DFT (r2SCAN) run on N substituting for O, with H added, near the a-Al₂O₃/a-InGa₃Zn₂O₈ interface, 0.2 Å deep in a-InGa₃Zn₂O₈, measured from interface 1 (remark: one site in one model; the glass itself may hold the carrier; the passivant doesn't stay bonded at the defect; includes a wider rearrangement of the stack; an unsure charge correction; the same calculation in HSE06 missed its lab check) finished: E(+4/0) − EV, with EV of amorphous InGa₃Zn₂O₈ = 0.87 eV